Computed values

formula  symmetry  system  functional  formation energy from the elements [eV per atom]
Ta4Nb2C3N3  No. 189  1 + 1 superlattice  PET-OMat-S (machine-learned potential)  -0.78